First-principles data

DD-PBE0 on HSE06 geometries run on wurtzite ZnO (space group P6₃mc, hexagonal), vacancy–Mg defect pair (V_{Zn}–Mg_{Zn}), charge +1, spin 3/2, about Cs symmetry, nucleus: Zn with 4 O at 1.94 to 2.01 Å, 2.01 Å from the atom with the most spin, mean of 2 alike finished: zinc-67 nuclear quadrupole coupling constant (NQCC) = 17.5 MHz, integrated spin magnetization in the atom's Voronoi volume = 0.010 electrons
HSE06 run on InGaZnO₄ (space group P2/m, monoclinic), vacancy–Hf defect pair (V_{Ga}–Hf_{In}), Ga and Zn ordered in rows, charge -1, spin 1/2, on the In site with 6 O at a mean 2.19 Å, about C1 symmetry, nucleus: Zn with 4 O at 1.95 to 2.00 Å, 1.96 Å from the atom with the most spin, the higher in isotropic coupling's size of 2 such (remark: the sign means little, as η is near 1) finished: zinc-67 nuclear quadrupole coupling constant (NQCC) = 10.1 MHz, EFG asymmetry parameter η = 1